r²SCAN+rVV10 run on ilmenite-type CuVO₃ (R3̄) finished: computed band-gap energy = 0.70 eV
r²SCAN run on FeAl3 (P42/mnm) finished: volumetric mass density = 3.73 g/cm^3, decomposition energy (negative if stable) = 18 meV per atom, cohesive energy of the solid = 4.07 eV/atom [experimental value: FeAl3 (C2/m): density 3.896 g/cm³]
r²SCAN run on L21 ScPd₂In finished: formation energy per atom = -0.88 eV/atom
r²SCAN+D4 run on triclinic C₄H₁₀TeS₂Br₄ (P1) finished: net magnetization = 0.00 μB/atom
r²SCAN run on tetragonal CsMn₄AsN₂ (P4/mmm) finished: net magnetization = 0.00 μB/atom
r²SCAN+U run on perovskite TlCrO₃ finished: computed minimum direct energy gap = 0.73 eV
r²SCAN run on tetragonal Rh₈IrAg₃Zn₁₂ (P4/mmm) finished: net magnetization = 0.00 μB/atom
r²SCAN+U run on MnSiO3 (R-3) finished: volumetric mass density = 4.57 g/cm^3 [experimental value: MnSiO3 (rhodonite, triclinic, P-1): density 3.72 g/cm³]
r²SCAN+rVV10 run on tetragonal Na₄WFe₂As₄ (I4̄2m) finished: net magnetization = 0.00 μB/atom
r²SCAN run on orthorhombic Cr₃C (Pnma) finished: elastic shear modulus = 149 GPa, elastic modulus = 356 GPa
HSE06+D3 run on orthorhombic IrPSe (Pbca) finished: average volume per atom = 16.0 Å³ per atom
r²SCAN run on EuCoO₃ perovskite finished: volumetric mass density = 8.16 g/cm^3, decomposition energy (negative if stable) = -1 meV per atom, cohesive energy of the solid = 5.34 eV/atom, D(EF) = 0.07 per eV per atom